Within r2SCAN meta-GGA, La2Zn15Ga2 [R-3m] is found to have a real dielectric function ε_1(633 nm) of -3.9 and an imaginary part of the dielectric function at 633 nm of 44.

Within r2SCAN meta-GGA, NiPd3P2 [Ibam] is found to have a real dielectric function ε_1(633 nm) of -1.3 and an imaginary part of the dielectric function at 633 nm of 13.

Within r2SCAN meta-GGA, Ca2ScPt2 [C2/c] is found to have a real dielectric function ε_1(633 nm) of -7.0 and an imaginary part of the dielectric function at 633 nm of 13.

Within r2SCAN+rVV10, CuNi2Te3 [P2_1/m] is found to have a real dielectric function ε_1(633 nm) of -5.0 and an imaginary part of the dielectric function at 633 nm of 10.

Y6Mg5Sn [Cmmm] was studied in r2SCAN meta-GGA, where its real dielectric function ε_1(633 nm) equals -2.2 and its imaginary part of the dielectric function at 633 nm equals 19.

Within r2SCAN meta-GGA, RuRhZnGe [F-43m] is found to have a real dielectric function ε_1(633 nm) of 6.3 and an imaginary part of the dielectric function at 633 nm of 15.

Within r2SCAN meta-GGA, Sc2Pt3In [P-3m1] is found to have a real dielectric function ε_1(633 nm) of -7.6 and an imaginary part of the dielectric function at 633 nm of 6.4.

Within r2SCAN meta-GGA, V2IrC [P63/mmc] is found to have a real dielectric function ε_1(633 nm) of -6.0 and an imaginary part of the dielectric function at 633 nm of 49.

TaNb5Ru2 [I4/mmm] was studied in r2SCAN meta-GGA, where its real dielectric function ε_1(633 nm) equals -11 and its imaginary part of the dielectric function at 633 nm equals 47.

Within r2SCAN meta-GGA, Y6C2Te3S [C2/m] is found to have a real dielectric function ε_1(633 nm) of 13 and an imaginary part of the dielectric function at 633 nm of 6.1.

Within r2SCAN meta-GGA, ScAgSn [P-62m] is found to have a real dielectric function ε_1(633 nm) of 6.0 and an imaginary part of the dielectric function at 633 nm of 23.

Within r2SCAN meta-GGA, Pd2AgAs [P4/mmm] is found to have a real dielectric function ε_1(633 nm) of -10 and an imaginary part of the dielectric function at 633 nm of 19.